At the r2SCAN level, LiTaIrAl (space group F-43m) shows an a of 6.128 angstrom, a density of 11.75 g/cm³, a mean nearest-neighbour (NN) spacing of 2.654 angstrom and a shortest nearest-neighbor distance of 2.654 angstrom.
At the PBEsol level, Ta₁₀IrPd (space group P-1) shows a volume per atom of 17.0 Å^3/atom.